* ZrTiN2 (space group I41/amd): MS-B86bl electronic density of states near the Fermi level (within about 0.4 eV) 0.417 states/eV per atom
* Pt₅Ti₃ (space group P4/mmm), neutral vacancy on the Pt sublattice (next to 5 Pt and 5 Ti), 32 atoms per supercell: HSE06 electronic density of states near the Fermi level (within about 0.4 eV) 0.406 states/eV per atom
* Pt₄Ti₃Si₄ (space group C2/m), neutral vacancy on the Si sublattice (next to 2 Pt, 1 Si and 6 Ti), 33 atoms per supercell: r²SCAN electronic density of states near the Fermi level (within about 0.4 eV) 0.479 states/eV per atom
* Pd₅TiSi (space group P4/mmm): v2-sregTM electronic density of states near the Fermi level (within about 0.4 eV) 0.559 states/eV per atom
* Pt₂Si₃ (space group P6₃/mmc), substitutional Re on the Pt site, with 25% rhenium: PBEsol electronic density of states near the Fermi level (within about 0.4 eV) 0.381 states/eV per atom
* ScLa₂Te₂S₂ (space group I4/mmm): r²SCAN electronic density of states near the Fermi level (within about 0.4 eV) 0.742 states/eV per atom
* Co₄IrRu₂Ti (space group C2/m), substitutional Zn on the Co site (site 1 of 3), sublattice concentration 1/16: PBEsol electronic density of states near the Fermi level (within about 0.4 eV) 1.266 states/eV per atom, spin polarization around the Fermi energy -2.15 %, M_tot per cell 3.601 Bohr magnetons, maximum atom-resolved spin moment 0.443 Bohr magnetons
* A15 IrCr₃, substitutional Cd on the Ir site, sublattice concentration 1/8: OFR2 electronic density of states near the Fermi level (within about 0.4 eV) 1.316 states/eV per atom